When an O atom (neighbours Ga at 1.79 Å (which has 4 O), Zn at 1.91 Å (4 O), Zn at 1.96 Å (4 O)) in InGaZnO₄ in a low-density amorphous state at 5.24 g/cm³ (quenched, defect-free, sample ID 1, 1 eV broadening applied, energy calibrant: measured ZnO peak) is calculated with r2SCAN with a full core hole (remark: such values missed their lab check; a learned potential made the glass), the O K-edge absorption onset at a cross section of 0.25 Mb is 532.10 eV, the O K-edge XAS intensity-weighted average energy (IWAE, 528–548 eV) is 538.43 eV, the oxygen K-edge absorption peak energy (1st of 3 peaks) is 534.4 eV, the O K-edge absorption peak energy (2nd of 3 peaks) is 536.4 eV and the O K-edge XANES peak position (peak 3 of 3) is 543.7 eV.